Computed values

M06-2X predicts that AlCu2InS2Se2 in C2 has a calculated E_gap of 4.68 eV.